r2SCAN+rVV10 predicts that TlSe-type TlS has an average electron effective mass of 0.33 m₀. As measured, TlS (I4/mcm) has an electron mass of 0.07 m_e (tetragonal).
r2SCAN meta-GGA predicts that LiHoO2 (P21/c) has an avg. Bader vol. (Li) of 3.4 Å³, an avg. Bader vol. (Ho) of 13.2 Å³ and an avg. Bader vol. (O) of 17.1 Å³.